HLE16 gives monoclinic Li2MgZrSe4 in #10 a hole conductivity effective mass (directional harmonic mean) of 0.617 mₑ.

mBEEF gives NaBi2TaO6 in R3 a hole conductivity effective mass (directional harmonic mean) of 2.929 mₑ.